o-HfO2 [No. 29], (N(O)–Ta(Hf)) defect complex, charge state 0, 4-fold coordinated O site, C1 symmetry by HSE06 at r2SCAN's lattice => N–Ta bond length at the defect 1.963 angstrom